DFT results

Calculations on RbNa2AgO2 (Pnnm) with HSE06 yield a calculated band gap of 3.2 eV. Calculations on ordered GeBr0.5Cl1.5 (C2/m) with r²SCAN+rVV10 yield a calculated band gap of 2.8 eV.